Formula & Space group & Method & Result \\
\hline
CuSe₆Br₂ & P1̄ & r2SCAN+rVV10 & m*_h (24° off [11̄0]) 2.6 m0; m* of holes at 15° from the normal to (001) 5.2 m0; m*_h (14° off [110]) 5.3 m0 \\
Ca₂PtO₄ & Pbca & r²SCAN & hole effective mass along the b axis 2.1 m0; m_h* along c 2.2 m0; m*_h,a 2.5 m0 \\
PbH4Se & Cmcm & r2SCAN+rVV10 & m_h* along c 0.92 m0; m*_h,a 1.1 m0; hole effective mass along the b axis 3.5 m0 \\
RbAg₂Pb₂F₇ & Immm & r²SCAN & m*_h,a 0.89 m0; hole effective mass along the b axis 1.2 m0 \\